We ran DFT (r2SCAN) on Ta2Ru (P4/mmm) and found that its heat of formation is -0.31 eV atom⁻¹.
When TaAsO5 (P4/nmm, tetragonal) (-3.6% uniaxial strain along [110], other dimensions held) is calculated with optPBE-vdW, the strain energy per atom is 12.65 meV atom⁻¹ and the uniaxial stress (tension positive) is -8.162 GPa.
We ran DFT-PBEsol on Cd5HgSe6 (P3m1, trigonal) (remark: doubtful) and found that its lattice thermal conductivity in the c direction at 300 K is 2.015 W/m·K.
When Al4SiGe3P4 (Cm) is calculated with DFT (r2SCAN) (remark: doubtful), the average electron effective mass is 0.28 m0.
When ZrCoNiZn (F-43m, cubic) is calculated with optB88-vdW, the density of states within about 0.2 eV of the Fermi energy is 0.856 states/eV per atom and the mean Fermi velocity ⟨vF⟩ is 3.129 10⁵ m/s.
We ran HISS on SrCr2C2 (I4/mmm) and found that its computed band gap is 0.00 eV.
When Ti6HfV2In3 (Cmmm, orthorhombic) is calculated with hybrid DFT (HSE06) (remark: without LO-TO splitting), the maximum zone-center phonon frequency (no LO-TO splitting) is 273 cm^-1.
We ran DFT (r2SCAN) on Ge13C (I-4m2) and found that its cell length a is 3.905 angstrom, its lattice constant c is 38.76 angstrom, its calculated density is 5.372 g cm⁻³, its average nearest-neighbour interatomic distance is 2.380 angstrom, its smallest first-neighbour distance of carbon is 2.208 angstrom and its maximum first-shell C–neighbour separation r_max is 2.208 angstrom.
When K2Cd2OSe2 (C2/m, monoclinic) (-1.5% biaxial strain in the (010) plane) is calculated with SevenNet-0 (machine-learned potential), the strain energy per atom is 1.621 meV atom⁻¹ and the average in-plane stress (tensile positive) is -0.654 GPa.
We ran DFT (r2SCAN) on InScAl3N5 (R3m, rhombohedral) (+1.2% uniaxial strain along [0001]) and found that its lowest Γ-point phonon frequency excluding acoustic modes (imaginary reported as negative) is 72.23 cm^-1, its relative permittivity εr (electronic contribution, averaged over directions) is 5.276 and its orientationally averaged refractive index in the long-wavelength limit is 2.297.
We ran DFT-PBEsol on TiVSn2O8 (Immm, orthorhombic) (remark: doubtful: the cell and its end members may not have kept one structure) and found that its mixing enthalpy with respect to Cmmm VSnO4 and Cmmm TiSnO4 is 5.965 meV atom⁻¹.
We ran DFT (r2SCAN) on MnFe2 (Cmcm, orthorhombic) and found that its cell length a is 2.445 angstrom, its b-axis length is 12.70 angstrom, its lattice constant c is 3.870 angstrom, its calculated density is 9.205 g cm⁻³, its average nearest-neighbour interatomic distance is 2.392 angstrom and its smallest first-neighbour distance of manganese is 2.391 angstrom.
We ran DFT (r2SCAN) on Ti4BC3 (Cm, monoclinic) and found that its heat of formation is -0.63 eV atom⁻¹.
When Ti2SbP (P63/mmc) is calculated with rSCAN, the volume is 17.9 A^3/atom.
When RbMgP3O6 (R3, rhombohedral) is calculated with DFT-PBEsol, the total (electronic + ionic) dielectric constant is 6.4.
We ran DFT (r2SCAN) on RhSbSe (P213, cubic) (at 10 GPa) and found that its volume is 18.8 A^3/atom.